Ga2O3 in the amorphous phase, O atom (bonded to 3 Ga; 2.73 Å from the defect) at an O vacancy (charge +2; the missing O was bonded to 3 Ga; nearest metals Ga at 1.9 Å, Ga at 2.0 Å, Ga at 2.1 Å, Ga at 2.7 Å and Ga at 2.9 Å); r2SCAN (remark: such values missed their lab check; a learned potential made the glass); quadrupole coupling C_Q of ¹⁷O: 6.64 MHz; field-gradient asymmetry η: 0.22
HfCl4 on Si-H-terminated α-cristobalite SiO2(101) (4.9 Si-H per nm²), molecular adsorption, coverage 0.61 nm⁻²; rev-vdW-DF2//r2SCAN+rVV10 (remark: not checked against measurements); adsorption energy (negative if bound): -0.33 eV
amorphous HfO2 film surface with an areal OH density of 6.7/nm², reaction [C2H3O2]* + Hf(OtBu)4 → OtBu* + [C2H3O2]Hf(OtBu)3* (Hf(OtBu)4 = tetrakis(tert-butoxo)hafnium) at a full inhibitor layer of acetic acid (bound by AcOH + OH* → C2H3O2* + H2O; 6.7 per nm²), less one molecule per cell,, simulation cell cross-section 1.19 nm²; HSE06-D3(BJ)//r2SCAN+rVV10 (remark: not checked against measurements; crowded by its periodic images; from a constrained structure, not a true saddle; one patch of a glass that a learned potential made; other bonds change too); activation barrier (from the adsorbed state): 2.01 eV
interstitial O in loosely packed, low-density amorphous InGaZnO4 (5.53 g/cm³), peroxide site, bond lengths at q = 0: O(1)–Ga 1.99 Å, O(1)–Zn 2.10 and 2.43 Å, O(2)–Zn 1.98 and 2.01 Å; HSE06 (relaxed in HSE06) (remark: a learned potential made the glass; not checked against measurements, and a related check on crystals missed; one site in one model); transition level below conduction band (0/-1): 0.65 eV; transition level below conduction band (-1/-2): 1.42 eV; transition level above valence band (0/-2): 1.46 eV; transition level above valence band (0/-1): 1.85 eV; transition level above valence band (-1/-2): 1.07 eV